First-principles data

Within DFT (r2SCAN), the (101) face of tetragonal NiRh2InB (space group P4/mmm) (spin-unpolarized) is found to have a work function φ of 4.30 eV. The (01-15) surface of MgCdPo2 (space group R3m) was studied in DFT (r2SCAN) (remark: may be polar), where its γ_surf equals 0.35 J m⁻². Within DFT (r2SCAN), orthorhombic Sc2Cu2Si3 (space group Cmcm) is found to have a theoretical density of 4.67 g cm⁻³, an energy above the convex hull of competing phases of 2 meV atom⁻¹, a cohesive energy of 4.90 eV per atom and a density of states at the Fermi level of 0.26 per eV per atom. Within RPBE, the (321) face of TlSe-type InGaTe2 is found to have a γ_surf of 0.07 J m⁻². Experiment gives VO2 (P21/c) a work function of 4.81 eV. The (001) face of VO2(B) was studied in r²SCAN+U+rVV10, where its work function φ equals 6.19 eV. Within DFT (r2SCAN), Li2MgFeSi5O13 (space group P-1) is found to have an E_form of -2.78 eV per atom. monoclinic Cs7BaHg4Ge4Te16 (space group C2) was studied in HSEsol, where its V/N equals 36.1 Å3/atom. rhombohedral MnTi3S8 (space group R-3m) was studied in r²SCAN+rVV10, where its net magnetization equals 0.00 μB per atom. Within DFT (r2SCAN), cubic HfGa26As27 (space group F-43m) is found to have a G of 38 GPa and a modulus of elasticity in tension of 97 GPa. The (102) face of orthorhombic AlGe (space group Pbca) was studied in DFT (r2SCAN), where its γ_surf equals 0.90 J m⁻². The (10-10) face of trigonal Mn2Ga2Si (space group P-3m1) was studied in DFT (r2SCAN), where its γ_surf equals 1.35 J m⁻². Within r²SCAN+rVV10, orthorhombic Tl2Se2S (space group Cmc2_1) is found to have a V/N of 28.3 Å3/atom.